Calculated properties

Within LDA, the (100) surface of RbCaCl3 (P4/mbm) (11.1 Å film) (remark: doubtful: it includes the strain energy of another functional's geometry) is found to have a surface energy of 0.32 J/m².
Within LDA, HfCu2 (#191) is found to have a density of states within about 0.4 eV of the Fermi level of 0.532 states/eV per atom.
Within HSE12s, a neutral Se-on-Co antisite in Co4PdSe8 (I-4m2) (26-atom cell) is found to have a density of states within about 0.4 eV of the Fermi level of 0.355 states/eV per atom.
The (100) facet of PdAu4Ag3 (#139) (t_film = 8.1 Å) was studied in HSE06, where its density of states within about 0.2 eV of the Fermi level equals 0.221 states/eV per atom.
Within r2SCAN, Sc4Ru3Co (#69) is found to have a lattice constant a of 6.344 Å, a lattice constant b of 6.365 Å, a lattice constant c of 12.71 Å, a density of 7.012 g/cm³, a mean distance to the nearest neighbour of 2.746 Å and a mean distance from Co to its 8 nearest neighbours of 2.749 Å.
A sheet of Sr2SeBr2 (#166) (1L) was studied in PBEsol+D3(BJ)+SOC, where its ionization potential equals 6.56 eV.
Co5Ag3 (#156) was studied in WC, where its density of states within about 0.4 eV of the Fermi level equals 0.942 states/eV per atom, its spin polarisation near the Fermi level equals -65.92 % and its largest spin moment on one atom equals 1.760 μB.
Within PBEsol, the (101) facet of Ti2VIr3 (#123) (t_film = 11.0 Å) is found to have a density of states within about 0.2 eV of the Fermi level of 0.746 states/eV per atom.